* polar orthorhombic ZrO2 (space group 29) with cation-site Sc at 6.25% and compensating O vacancies on 1.56% of the O sublattice, (111) film at -3% biaxial strain, one quasi-random Zr30Sc2O63 cell: r²SCAN+rVV10 cell volume normalised by the number of cation sites 32.76 Å3, average anion off-centring along the polar direction, relative to the fluorite sites 0.288 Å, half the trace of the in-plane stress tensor (tensile positive) -12.5 GPa